First-principles data

formula	symmetry	method	remark	net magnetic moment μ [μB per atom]
MnFe2Si2	P4/m	DFT (PBE)	-	0.0
Li<sub>5</sub>O(BO<sub>3</sub>)	P1	r2SCAN meta-GGA	-	0.0
MnSn<sub>3</sub>Se<sub>4</sub>	R3	r2SCAN meta-GGA	-	0.0
BaAl<sub>2</sub>Si<sub>2</sub>	I4/mmm	DFT (PBEsol)	-	0.0
NaLi2BiS3	P3m1	r2SCAN+rVV10	-	0.0
CsBiScF<sub>7</sub>	Cmcm	HSE06 hybrid DFT	-	0.0
HfCo<sub>3</sub>Be<sub>2</sub>	P6/mmm	r2SCAN meta-GGA	the magnetic order is undecided	0.0
LiLuGe	P-62m	r2SCAN meta-GGA	-	0.0
BiPoF	R3m	r2SCAN+rVV10	-	0.0
PdHg	P213	r2SCAN meta-GGA	-	0.0
CsTaS<sub>3</sub>	P2<sub>1</sub>2<sub>1</sub>2<sub>1</sub>	DFT (PBEsol)	-	0.0
Li2CO3	P42mc	HSE06 hybrid DFT	-	0.0